Calculated properties

crystal; symmetry; system; theory; remark; result
sodium hydrogen selenide (NaHSe); P4mm, tetragonal; -; optB88-vdW; -; "highest zone-centre vibration of the computed cell 2263 cm⁻¹; energy relative to the P4/nmm structure 57.30 meV/atom"
BaGeLi₂S₄; P4̄2₁m, tetragonal; -; PET-OMat-S (machine-learned potential); -; "highest zone-centre vibration of the computed cell 406.6 cm⁻¹; energy relative to the I-42m order 354.9 meV/atom"
AlIrLiNb; P4̄3m, cubic; -; SevenNet-0 (machine-learned potential); -; "highest zone-centre vibration of the computed cell 469.2 cm⁻¹; energy relative to the F-43m order 144.5 meV/atom"
Ag2ZnSiSSe3; Cc; -; PET-OMAD-S (machine-learned potential); -; "highest zone-centre vibration of the computed cell 472.2 cm⁻¹; energy relative to the Cm order with 67% unlike pairs -7.054 meV/atom"
lanthanum nickel borocarbide (LaNi₂B₂C); I4/mmm, tetragonal; -; PET-OMat-S (machine-learned potential); -; highest zone-centre vibration of the computed cell 1263 cm⁻¹
Co₄Ir₂TaV₃; Cmmm, orthorhombic; -; SevenNet-0 (machine-learned potential); -; highest zone-centre vibration of the computed cell 294.7 cm⁻¹
VS; Cmcm; on the lattice of VSe; SevenNet-0 (machine-learned potential); doubtful: it relaxed to a cell whose proportions differ from the given one's by over 8%; highest zone-centre vibration of the computed cell 214.6 cm⁻¹
La₂MnO₄; Fmmm, orthorhombic; -; CHGNet 0.3.0 (machine-learned potential); -; highest zone-centre vibration of the computed cell 678.6 cm⁻¹
Ag₂AsS₃SeZn; Cm, monoclinic; Cm ordering, 50% unlike pairs; PET-OMAD-S (machine-learned potential); -; "highest zone-centre vibration of the computed cell 357.4 cm⁻¹; energy relative to the P1 order -8.747 meV/atom"
Cu₃Mn₂Zr; P4/mmm, tetragonal; -; MACE-MPA-0 (machine-learned potential); -; highest zone-centre vibration of the computed cell 218.2 cm⁻¹
Cs₂RbS₂Se₂Ta; Ccc2, orthorhombic; -; PET-OMat-S (machine-learned potential); -; "highest zone-centre vibration of the computed cell 425.4 cm⁻¹; energy relative to the Fmm2 order -7.421 meV/atom"
Ba2PbBr3I3; P-62c; -; PET-OMAD-S (machine-learned potential); -; "highest zone-centre vibration of the computed cell 125.5 cm⁻¹; energy relative to the P-62m order -2.030 meV/atom"
Au₂Ni₃PdTa₂; I2₁2₁2₁, orthorhombic; -; SevenNet-l3i5 (machine-learned potential); -; "highest zone-centre vibration of the computed cell 213.9 cm⁻¹; energy relative to the C222 order -18.75 meV/atom"
BaMnO₄Pb; I4mm, tetragonal; -; PET-OMat-S (machine-learned potential); -; highest zone-centre vibration of the computed cell 525.6 cm⁻¹
NaOS₂V₂; P4/mmm, tetragonal; -; MACE-MPA-0 (machine-learned potential); -; highest zone-centre vibration of the computed cell 478.5 cm⁻¹
O₆Pb₂ScTa; P4/mbm, tetragonal; -; SevenNet-l3i5 (machine-learned potential); -; "highest zone-centre vibration of the computed cell 801.0 cm⁻¹; energy relative to the I4/m order 13.12 meV/atom"
In₂NiPd; Pmm2, orthorhombic; -; SevenNet-0 (machine-learned potential); -; "highest zone-centre vibration of the computed cell 190.4 cm⁻¹; energy relative to the Pmmm order 0.401 meV/atom"
HfMnZn; I4mm, tetragonal; -; PET-OMat-S (machine-learned potential); -; highest zone-centre vibration of the computed cell 196.8 cm⁻¹
AgAlO₈SSe; C2/m, monoclinic; C2/m ordering, 100% unlike pairs; MACE-MPA-0+D3(BJ) (machine-learned potential); -; "highest zone-centre vibration of the computed cell 1197 cm⁻¹; energy relative to the Cm order -2.535 meV/atom"
O₃SnTi; R3̄c, rhombohedral; -; SevenNet-l3i5 (machine-learned potential); -; highest zone-centre vibration of the computed cell 741.5 cm⁻¹
CdPb₂SnTe₄; I4/mmm, tetragonal; -; PET-MAD-S 1.6 (machine-learned potential); -; "highest zone-centre vibration of the computed cell 110.5 cm⁻¹; energy relative to the P4mm order with 29% unlike pairs 1.348 meV/atom"
Zr2Nb2AlGa; Imma; -; MACE-MPA-0 (machine-learned potential); -; "highest zone-centre vibration of the computed cell 263.8 cm⁻¹; energy relative to the P4/nmm order 0.968 meV/atom"
CrF₂Sn₂Te₂; P4̄m2, tetragonal; -; SevenNet-l3i5 (machine-learned potential); not the ground state; highest zone-centre vibration of the computed cell 208.5 cm⁻¹
TaPt6Pb; Cmmm; Cmmm order; EAM (force field); doubtful: it relaxed to a cell whose proportions differ from the given one's by over 8%; "highest zone-centre vibration of the computed cell 173.8 cm⁻¹; energy relative to the P4/mmm order -19.33 meV/atom"
BaHgKSb; P4̄3m, cubic; -; MACE-MPA-0+D3(BJ) (machine-learned potential); -; "highest zone-centre vibration of the computed cell 131.5 cm⁻¹; energy relative to the F-43m order 19.27 meV/atom"
CoIrNb₂; R3̄m, rhombohedral; -; PBEsol; -; "highest zone-centre vibration of the computed cell 179.5 cm⁻¹; largest spin moment on one atom 1.226 μB; spin polarisation near the Fermi level 1.10 %"
Au₃NaTe₄Zr; Imm2, orthorhombic; -; SevenNet-l3i5 (machine-learned potential); -; "highest zone-centre vibration of the computed cell 231.6 cm⁻¹; energy relative to the P-43m order 63.83 meV/atom"
AlN₄Sc₂Y; Cm, monoclinic; -; PET-OMat-S (machine-learned potential); -; "highest zone-centre vibration of the computed cell 688.7 cm⁻¹; energy relative to the P4mm order -36.96 meV/atom"
Al₃Np; Pm3̄m, cubic; -; SevenNet-l3i5 (machine-learned potential); -; highest zone-centre vibration of the computed cell 213.0 cm⁻¹
AgBaHfNaS₄; P4̄2₁m, tetragonal; -; MACE-MPA-0 (machine-learned potential); -; "highest zone-centre vibration of the computed cell 363.5 cm⁻¹; energy relative to the I-4 order 2.305 meV/atom"
GeS₃Sr₂; C2/c, monoclinic; -; MACE-MPA-0 (machine-learned potential); -; highest zone-centre vibration of the computed cell 254.3 cm⁻¹
MoO₆RbTe; P3̄1m, trigonal; -; SevenNet-0 (machine-learned potential); -; "highest zone-centre vibration of the computed cell 598.2 cm⁻¹; energy relative to the P312 order 51.94 meV/atom"